Calculated properties

Q: What does HSE06 give for interstitial O near the interface of SiO2 on the polar faces of 4H-SiC (model 3) (0.3 Å into the 4H-SiC from interface 1, the Si face, (0001), of 4H-SiC against SiO2, bonded to 2 Si at charge 0, bonded to 2 Si at charge -2) (remark: one site in one model; the defect moves or rebonds away from this site; its depth differs with its charge; this method missed its lab check)?
A: The effective U for charge state -1 is -0.52 eV.

Task: estimate the LAK on r2SCAN geometries result for an H atom (of a hydroxyl; nearest O at 0.973 and 2.33 Å; its O has Zn at 1.97 Å (which has 4 O), Zn at 2.07 Å (4 O), Zn at 2.08 Å (4 O)) at interstitial H (charge +1; as a hydroxyl; nearest metals Zn at 2.5 Å, Zn at 2.5 Å, Zn at 2.5 Å, Zn at 2.8 Å and Zn at 2.8 Å) in amorphous Ga-Zn-O with Ga:Zn = 1:2 (remark: such values missed their lab check, which had only other elements; a learned potential made the glass).
Answer: C_Q (e²qQ/h) of ²H 0.281 MHz and EFG asymmetry parameter η 0.01